Computed values

With ωB97X-D3(BJ), we obtain for an intermediate in the gas-phase ligand-exchange reaction TaF5 + BCl3 → TaClF4 + BCl2F (in the singlet state, with the new bonds and those yet to be cleaved) a d(B–F) for the bond formed by the reaction of 1.47 Å and a B–F Mayer BO (bond made in the reaction) of 0.76.
Calculations on gaseous BF3(SMe2) with PBE0-D3(BJ) yield a R(B-F), central atom-ligand of 1.360 Å, a R(B-S), central atom-ligand of 2.148 Å, an intrinsic atomic orbital charge on the central B of 0.82 e and a QTAIM charge on the central B of 2.38 e.
Calculations on aqueous [B(OH)2F-F]⁻ (unreacted, with the bond to be attacked shown as a dash) with B3LYP-D4/C-PCM yield a B-F bond distance (bond to the leaving group) of 1.452 Å.
With ωB97X-D3(BJ), we obtain for gaseous BF3 (name: boron trifluoride) a center-to-ligand B-F separation of 1.318 Å and a F–B–F interatomic angle of 120 degrees.
With B3LYP-D4/C-PCM, we obtain for the transition state in the aqueous cleavage of the B-F bond of [BF3-F]⁻ by acid hydrolysis with H3O⁺ (3 further explicit waters, etchant at 1 mol/L, direct path with no adduct; at this point: B-O forms, B-F breaks and 2 H transfers) a B-F bond distance (bond to the leaving group) of 2.304 Å, an abs(ν_imag) of 135 1/cm, a B···O distance for the bond being formed of 2.532 Å and a bond angle between the attacking and departing groups of 174 degrees.
With B3LYP-D4/C-PCM, we obtain for the transition state in the aqueous cleavage of the B-F bond of [BF3-F]⁻ by OH⁻ (3 further explicit waters, etchant at 1 mol/L, direct path with no adduct; at this point: B-O forms, B-F breaks and H transfer) (remark: continuum solvation is poor at so high a charge) a B-F bond distance (bond to the leaving group) of 2.322 Å, an abs(ν_imag) of 368 1/cm, a B···O distance for the bond being formed of 2.222 Å and a bond angle between the attacking and departing groups of 176 degrees.
Calculations on gaseous BF3(C2H4) with PBE0-D3(BJ) yield a R(B-F), central atom-ligand of 1.314 Å, a R(B-C), central atom-ligand of 3.020 Å, an intrinsic atomic orbital charge on the central B of 1.04 e and a QTAIM charge on the central B of 2.48 e.